Calculated properties

Compound; Case; Functional; Remark; ¹⁷O quadrupole coupling constant (C_Q) [MHz]; Quadrupolar asymmetry
amorphous InGaZnO4; "O atom (bonded to 2 In and 1 Ga; 3.04 Å from the defect) at an O vacancy (charge +2; the missing O was bonded to 2 In and 1 Zn; nearest metals In at 2.2 Å, Ga at 2.4 Å, Zn at 2.7 Å, Ga at 3.0 Å and In at 3.0 Å)"; DFT (r2SCAN); "such values missed their lab check; a learned potential made the glass"; 5.87; 0.25